{"compound": "Ni3Sn4(001) deposited on BaSnO3(100)", "method": "r²SCAN+rVV10", "remark": "this method failed a lab check: work of separation", "ideal work of separation (W_sep) [J/m2]": 1.52}
{"compound": "MgS(100) deposited on HfO2(001) [Pbca], lattice match 2", "method": "r²SCAN+rVV10", "ideal work of separation (W_sep) [J/m2]": 1.48, "closest atomic contact across the interface [angstrom]": 1.98, "interface dipole potential step ΔV [eV]": -1.31}
{"compound": "TaC(100) deposited on BeSe(100)", "method": "r²SCAN+rVV10", "closest atomic contact across the interface [angstrom]": 1.74, "interface dipole potential step ΔV [eV]": -0.903}
{"compound": "film of Pt on InAs(100)", "method": "r²SCAN with HSE06 band edges", "remark": "this method failed a lab check: a barrier's change between two contacts on one III–V crystal; this method failed a lab check: a barrier's change between two nitrides or other such compounds on Si or Ge", "electron Schottky barrier [eV]": -0.353, "hole Schottky barrier [eV]": 0.602}